| Formula | Space group | Theory | DOS at the Fermi level [per eV per atom] |
|---|---|---|---|
| La5In2Te2 | Cmce | r2SCAN+rVV10 | 0.72 |
| Ni2Sn5 | C2/c | r2SCAN | 0.39 |
| Sc5Mg2Hf | I4/mmm | r2SCAN | 0.84 |
| Nb2VC2 | C2/m | r2SCAN | 0.41 |